Ba3Ga3TaSi2O14 (P321) | DD-RSH-CAM with spin-orbit coupling | theoretical band gap Eg: 7.55 eV